{"formula": "Cu₄ScLuO₈", "sg": "I-4", "xc": "DFT-PBEsol", "mixing energy relative to ScCu₂O₄ and LuCu₂O₄ in the I41/a structure [meV/atom]": 1.575, "isotropic Poisson ratio (VRH)": 0.351, "longitudinal acoustic velocity (polycrystalline average) [km/s]": 6.086, "aggregate shear-wave velocity V_S [km/s]": 2.914, "θ_D from elastic constants [K]": 451.7}